Calculated properties

crystal & space group & case & theory & remark & ¹¹⁵In nuclear quadrupole coupling constant [MHz] & local spin population from Voronoi analysis [electrons] \\
\hline
cubic diindium trioxide & - & S-for-O substitution, charge +1, spin 1/2, about C1 symmetry, nucleus: In with 6 O at 2.11 to 2.33 Å, 4.58 Å from the atom with the most spin & PBEsol on HSE06 geometries & this charge is never the stable one & 124 & 0.006 \\
InGaZnO₄ (indium gallium zinc oxide) & P2/m, no. 10 & vacancy–Si complex (V(In)–Si(Ga)), Ga and Zn ordered in rows, charge -1, spin 1/2, on the In site with 6 O at a mean 2.19 Å, about C1 symmetry, nucleus: In with 6 O at 2.09 to 2.26 Å, 2.24 Å from the atom with the most spin & DD-PBE0 on HSE06 geometries & - & 153 & -0.005 \\